First-principles data

Mg2BiSbO6 (R3) / HSE06 / electronic permittivity: 4.27 / refractive index: 2.07 / birefringence: 0.003 / reflectance below the gap: 0.121 / electronic polarisability: 15.1 Å³ per formula unit
ZnPdPt2O6 (Cmmm) / r2SCAN / electronic permittivity: 9.06 / ionic permittivity: 4.58 / refractive index: 3.01 / birefringence: 0.201 / reflectance below the gap: 0.251 / electronic polarisability: 19.4 Å³ per formula unit
CdTm2S4 (Fd-3m) / r2SCAN / electronic permittivity: 5.54 / ionic permittivity: 7.31 / refractive index: 2.35 / birefringence: 0.000 / reflectance below the gap: 0.163 / electronic polarisability: 24.7 Å³ per formula unit
RuLi4H6 (R-3c) / r2SCAN / electronic permittivity: 4.14 / ionic permittivity: 9.37 / refractive index: 2.03 / birefringence: 0.034 / reflectance below the gap: 0.116 / electronic polarisability: 11.5 Å³ per formula unit
TiRb2Si6O15 (Cc) / HSE06 / electronic permittivity: 2.56 / refractive index: 1.60 / birefringence: 0.023 / reflectance below the gap: 0.053 / electronic polarisability: 27.9 Å³ per formula unit
mottramite (lead copper vanadate hydroxide) / r2SCAN and HSE06 (remark: has imaginary modes) / electronic permittivity: 4.46 / refractive index: 2.11 / birefringence: 0.104 / reflectance below the gap: 0.128 / electronic polarisability: 13.8 Å³ per formula unit / highest polar longitudinal frequency: 3341 cm-1
Hf3SiO8 (P-43m) / HSE06 / electronic permittivity: 4.17 / refractive index: 2.04 / birefringence: 0.000 / reflectance below the gap: 0.117 / electronic polarisability: 15.3 Å³ per formula unit
alpha-Zn2V2O7 (C2/c) / HSE06 / electronic permittivity: 3.80 / refractive index: 1.95 / birefringence: 0.047 / reflectance below the gap: 0.104 / electronic polarisability: 16.7 Å³ per formula unit
BaSrMgAsP (Cmc21) / HSE06 / electronic permittivity: 7.37 / refractive index: 2.71 / birefringence: 0.022 / reflectance below the gap: 0.213 / electronic polarisability: 23.6 Å³ per formula unit
Ga2SeS2 (I4_1md) / HSE06 / electronic permittivity: 4.93 / refractive index: 2.22 / birefringence: 0.061 / reflectance below the gap: 0.144 / electronic polarisability: 16.5 Å³ per formula unit
erbium chloride (C2/m) / r2SCAN and r2SCAN+rVV10 / electronic permittivity: 2.85 / ionic permittivity: 2.53 / refractive index: 1.69 / birefringence: 0.082 / reflectance below the gap: 0.066 / electronic polarisability: 10.6 Å³ per formula unit
V2ZnO2F8 (P-1) / r2SCAN and r2SCAN+rVV10 / electronic permittivity: 2.54 / ionic permittivity: 3.19 / refractive index: 1.59 / birefringence: 0.034 / reflectance below the gap: 0.052 / electronic polarisability: 14.1 Å³ per formula unit
cesium thiocyanate (Pnma) / r2SCAN and r2SCAN+rVV10 / electronic permittivity: 2.79 / ionic permittivity: 2.25 / refractive index: 1.67 / birefringence: 0.154 / reflectance below the gap: 0.063 / electronic polarisability: 9.09 Å³ per formula unit
Ag2S3 (Fdd2) / HSE06 / electronic permittivity: 6.02 / refractive index: 2.45 / birefringence: 0.443 / reflectance below the gap: 0.177 / electronic polarisability: 16.7 Å³ per formula unit
HgCu2SiTe2S2 (C2) / r2SCAN / electronic permittivity: 10.9 / ionic permittivity: 4.53 / refractive index: 3.30 / birefringence: 0.145 / reflectance below the gap: 0.286 / electronic polarisability: 34.2 Å³ per formula unit
SnGeS2 (Pmc2_1) / HSE06 / electronic permittivity: 11.4 / refractive index: 3.37 / birefringence: 0.203 / reflectance below the gap: 0.294 / electronic polarisability: 16.8 Å³ per formula unit
GaInMgSe4 (I-4) / r2SCAN and r2SCAN+rVV10 / electronic permittivity: 5.80 / ionic permittivity: 2.98 / refractive index: 2.41 / birefringence: 0.051 / reflectance below the gap: 0.171 / electronic polarisability: 27.7 Å³ per formula unit
G-type lanthanum disilicate / HSE06 / electronic permittivity: 3.08 / refractive index: 1.75 / birefringence: 0.006 / reflectance below the gap: 0.075 / electronic polarisability: 15.4 Å³ per formula unit; vs experiment: La2Si2O7 (phase not stated): refractive index = 1.752 (at 589 nm, least principal value)
VYF5 (C2/c) / HSE06 / electronic permittivity: 2.18 / refractive index: 1.48 / birefringence: 0.035 / reflectance below the gap: 0.037 / electronic polarisability: 7.11 Å³ per formula unit
Nb2Se9 (C2/c) / r2SCAN and r2SCAN+rVV10 / electronic permittivity: 8.46 / ionic permittivity: 3.94 / refractive index: 2.91 / birefringence: 0.679 / reflectance below the gap: 0.239 / electronic polarisability: 48.6 Å³ per formula unit
CdBa2Te3 (Pnma) / r2SCAN and r2SCAN+rVV10 / electronic permittivity: 6.48 / ionic permittivity: 6.32 / refractive index: 2.55 / birefringence: 0.031 / reflectance below the gap: 0.190 / electronic polarisability: 34.6 Å³ per formula unit
Ag2IrF6 (C2/m) / PBEsol+U (remark: has imaginary modes) / electronic permittivity: 4.69 / refractive index: 2.16 / birefringence: 0.193 / reflectance below the gap: 0.135 / electronic polarisability: 17.3 Å³ per formula unit / highest polar longitudinal frequency: 584 cm-1
Tl6SeI4 (P4/mnc) / HSE06 / electronic permittivity: 6.86 / refractive index: 2.62 / birefringence: 0.105 / reflectance below the gap: 0.200 / electronic polarisability: 63.7 Å³ per formula unit
Eu6BaH2Si3B6O26 (P6mm) / HSE06 / electronic permittivity: 3.30 / refractive index: 1.82 / birefringence: 0.046 / reflectance below the gap: 0.084 / electronic polarisability: 49.6 Å³ per formula unit
Y2Si4CN6 (P21/c) / HSE06 / electronic permittivity: 5.00 / refractive index: 2.24 / birefringence: 0.036 / reflectance below the gap: 0.146 / electronic polarisability: 20.7 Å³ per formula unit
CoTiF6 (R-3) / HSE06 / electronic permittivity: 2.47 / refractive index: 1.57 / birefringence: 0.013 / reflectance below the gap: 0.049 / electronic polarisability: 8.21 Å³ per formula unit
Ga2Ca2O5 (Ima2) / r2SCAN / electronic permittivity: 3.62 / ionic permittivity: 9.90 / refractive index: 1.90 / birefringence: 0.026 / reflectance below the gap: 0.097 / electronic polarisability: 12.1 Å³ per formula unit
Cu2F5 (C2/c) / r2SCAN and HSE06 / electronic permittivity: 6.06 / ionic permittivity: 6.25 / refractive index: 2.46 / birefringence: 1.624 / reflectance below the gap: 0.178 / electronic polarisability: 11.6 Å³ per formula unit
SrWON2 (Pca21) / HSE06 / electronic permittivity: 6.94 / refractive index: 2.63 / birefringence: 0.269 / reflectance below the gap: 0.202 / electronic polarisability: 10.3 Å³ per formula unit
VNa5O5 (Pbcm) / r2SCAN / electronic permittivity: 2.86 / ionic permittivity: 4.21 / refractive index: 1.69 / birefringence: 0.021 / reflectance below the gap: 0.066 / electronic polarisability: 13.7 Å³ per formula unit
NbInO3 (R-3) / r2SCAN / electronic permittivity: 5.71 / ionic permittivity: 17.3 / refractive index: 2.39 / birefringence: 0.168 / reflectance below the gap: 0.168 / electronic polarisability: 12.9 Å³ per formula unit
aluminum oxyfluoride (Pnma) / r2SCAN / electronic permittivity: 2.40 / ionic permittivity: 4.00 / refractive index: 1.55 / birefringence: 0.014 / reflectance below the gap: 0.046 / electronic polarisability: 2.34 Å³ per formula unit